First-principles data

DFT-HSE06 run on H interstitial near the interface of SiO2 on both c-plane faces of 4H-SiC (model no. 3), 1.2 Å into the amorphous SiO2 from interface 1, the Si face, (0001), of 4H-SiC against SiO2, bonded to 1 C at charge +1, bonded to 1 Si at charge -1 (remark: one site in one model; this method missed its lab check) finished: +1/0 CTL referenced to the 4H-SiC VBM = 1.76 eV, +1/0 ionization level below the CBM of 4H-SiC = 1.37 eV, (+1/0) charge transition level above the VBM of amorphous SiO2 = 4.32 eV, (+1/0) charge transition level below the CBM of amorphous SiO2 = 3.15 eV, 0/-1 CTL referenced to the 4H-SiC VBM = 2.72 eV, 0/-1 ionization level below the CBM of 4H-SiC = 0.41 eV